1. ordered Sc₀.₅Al₀.₅N (R3m): DFT (LDA) theoretical direct gap Eg,dir 3.103 eV
2. Na3OCl (Pm-3m), +2% biaxial strain in the (111) plane, other dimensions held: DFT (LDA) theoretical direct gap Eg,dir 2.153 eV
3. Y2GeSnO7 (Cm): DFT (PBE) theoretical direct gap Eg,dir 3.381 eV
4. ilmenite-type magnesium titanium trioxide: DFT (LDA) theoretical direct gap Eg,dir 3.677 eV [measured: band gap = 3.7 eV (geikielite)]
5. ordered Sn₀.₅Ge₀.₅O₂ (Cmmm): GW (G₀W₀@PBE) theoretical direct gap Eg,dir 2.093 eV
6. Mg₆S₅Se (P3m1): PBE0@PBE theoretical direct gap Eg,dir 4.457 eV
7. Sr3SiSe (P3m1): DFT (PBEsol) theoretical direct gap Eg,dir 0.530 eV
8. tetragonal lanthanum oxide fluoride (P4/nmm), -1.2% strain applied along the [110] axis: HSE06@PBE theoretical direct gap Eg,dir 7.221 eV
9. GaAl₂In₃P₃As₃ (Cm), uniaxial [001] strain of -3%, laterally clamped: DFT (PBE) theoretical direct gap Eg,dir 0.906 eV
10. GaIn₃P₃As (Pmm2), (001) biaxial strain, ε = -2.4%: HSE06@PBE theoretical direct gap Eg,dir 1.190 eV
11. rock-salt BaS (Fm-3m), +1% uniaxial strain along [110]: B3LYP theoretical direct gap Eg,dir 3.746 eV [measured: unstrained BaS (NaCl type, Fm-3m): smallest direct gap = 3.94 eV (single crystal, 2 K, direct gap at X point)]
12. InScY₂Ba₄Se₁₀ (Cm): DFT (LDA) theoretical direct gap Eg,dir 1.347 eV
13. LaYLu2O6 (P4/mmm): hybrid DFT (HSE06) theoretical direct gap Eg,dir 2.971 eV
14. Ti₂HfS₅Se (P3m1), at the lattice parameters of HfZr₂S₅Se: hybrid DFT (HSE06) theoretical direct gap Eg,dir 0.735 eV
15. delafossite copper aluminum dioxide (R3̄m), +1.6% equibiaxial strain in (0001), other strain components zero: WC theoretical direct gap Eg,dir 2.693 eV
16. GeSb₂SeTe₃, atomically thin sheet, biaxially strained in plane by +2.4%: RPBE (remark: doubtful: the gap is so narrow that the bands may be crossed or inverted) theoretical direct gap Eg,dir 0.358 eV
17. HfGeO4 (I41/a): DFT (r2SCAN) theoretical direct gap Eg,dir 5.068 eV
18. Sn₂GeSe₆, atomically thin sheet, biaxially strained in plane by +1.5%: HSE06@PBE theoretical direct gap Eg,dir 1.474 eV
19. HgPbSSe (Pmm2): hybrid DFT (HSE06) theoretical direct gap Eg,dir 1.619 eV
20. InGaO3 (R-3), +0.5% biaxial strain in the (0001) plane: HSE06@PBE theoretical direct gap Eg,dir 3.435 eV [measured: unstrained InGaO3 (β-Ga2O3 type, C2/m): band gap = 3.3 eV (approximate)]
21. zinc metasilicate (ZnSiO₃) (Cm), (001) biaxial strain, ε = -1%: PBE+D4 theoretical direct gap Eg,dir 1.147 eV
22. ordered ZnS₀.₅Se₀.₅ (P3m1), (0001) biaxial strain, ε = +1%: HSE06@PBE theoretical direct gap Eg,dir 2.561 eV
23. PtZrS₄ (P2/m), (100) biaxial strain, ε = -2%: GW (G₀W₀@PBE) theoretical direct gap Eg,dir 1.399 eV
24. Ti₂CaBaO₆ (Pmm2), +1.5% strain applied along the [010] axis: DFT (LDA) theoretical direct gap Eg,dir 2.183 eV